Simulation summary

| formula | space group | system | functional | frequency of the lowest Γ-point optical mode (negative values denote imaginary frequencies) [1/cm] |
|---|---|---|---|---|
| ZrTi2S2Se4 | P3m1 | on the lattice of ZrSn2S2Se4 | rVV10 | -109.1 |
| AgVGe | P4/nmm | - | DFT (PBEsol) | 74.21 |